Simulation summary

OFR2 run on Ti5AuIn4 (P4/mmm, no. 123), (101) surface, 11.7 Å film (remark: doubtful: it includes the strain energy of another functional's geometry) finished: surface energy = 1.66 J/m²
DFT (r2SCAN) run on BaSr2Ga2Si2 (Immm), (100) surface, 10.4 Å film finished: surface energy = 0.88 J/m²
DFT (PBEsol) run on trinickel aluminide (Ni3Al) (Pmmn, no. 59), (100) surface, 8.1 Å film finished: surface energy = 2.17 J/m²
optPBE-vdW run on RbZnP (P63/mmc, no. 194), (11-20) surface, 10.1 Å film (remark: doubtful: it includes the strain energy of another functional's geometry) finished: surface energy = 0.50 J/m²
MACE-MPA-0 (machine-learned potential) run on Au2SbTe (R-3m, no. 166), (11-20) surface, 4.0 Å film finished: surface energy = 0.47 J/m²
DFT (PBEsol) run on Ti2Nb2In (C2/m), (010) surface, 11.1 Å film finished: surface energy = 2.05 J/m²
DFT (r2SCAN) run on NbRu4CuAl4 (Amm2, no. 38), (010) surface, 8.4 Å film finished: surface energy = 2.24 J/m²
MEAM (force field) run on Mn2Fe4Co (R3m), (11-20) surface, 6.1 Å film finished: surface energy = 2.06 J/m²
optPBE-vdW run on GdRhSi (Pnma, no. 62), (110) surface, 3.7 Å film (remark: doubtful: it includes the strain energy of another functional's geometry) finished: surface energy = 1.57 J/m²
PET-OMat-S (machine-learned potential) run on BeTlCl3 (C2/m, no. 12), (110) surface, 13.5 Å film finished: surface energy = 0.07 J/m²
r2SCAN+SOC run on V4W5 (C2/m, no. 12), (010) surface, 6.5 Å film (remark: doubtful: it includes the strain energy of another functional's geometry) finished: surface energy = 3.34 J/m²
HSEsol run on LaTaGe (P4/nmm, no. 129), (100) surface, 10.1 Å film (remark: doubtful: it includes the strain energy of another functional's geometry) finished: surface energy = 1.73 J/m²
optB88-vdW run on Ir2AuSi2 (I4/mmm, no. 139), (101) surface, 3.5 Å film (remark: doubtful: it includes the strain energy of another functional's geometry) finished: surface energy = 2.01 J/m²
r2SCAN+rVV10 run on FeSbSe (P21/c, no. 14), (010) surface, 6.0 Å film finished: surface energy = 1.20 J/m²
DFT (r2SCAN) run on TiSiSb (P4/nmm), (100) surface, 9.0 Å film finished: surface energy = 1.46 J/m²
AM05 run on BaSr2Mg2In2 (R-3m), (11-20) surface, 5.2 Å film (remark: doubtful: it includes the strain energy of another functional's geometry) finished: surface energy = 0.61 J/m²
DFT (r2SCAN) run on Ti4Mo (P21/m), (100) surface, 8.9 Å film finished: surface energy = 2.18 J/m²
PET-MAD-S 1.6 (machine-learned potential) run on Ta2Ru3 (I4/mmm, no. 139), (110) surface, 8.9 Å film finished: surface energy = 2.74 J/m²
DFT (r2SCAN) run on Nb6WPd (I4/mmm, no. 139), (100) surface, 11.4 Å film finished: surface energy = 2.40 J/m²
PET-MAD-S 1.6 (machine-learned potential) run on In2Ga3AsSb4 (R3m, no. 160), (11-20) surface, 8.8 Å film finished: surface energy = 0.51 J/m²
hybrid DFT (HSE06) run on SrHOBr (C2/m, no. 12), (010) surface, 4.2 Å film finished: surface energy = 0.31 J/m²
r2SCAN+rVV10 run on Rb2Cu2ZrS4 (C2/m), (010) surface, 5.7 Å film finished: surface energy = 0.72 J/m²
DFT (PBEsol) run on CdInSbSe (R3m, no. 160), (11-20) surface, 11.2 Å film finished: surface energy = 0.34 J/m²
optPBE-vdW run on Mg2Pd3Sn2 (R3m, no. 160), (11-20) surface, 6.7 Å film (remark: doubtful: it includes the strain energy of another functional's geometry) finished: surface energy = 0.96 J/m²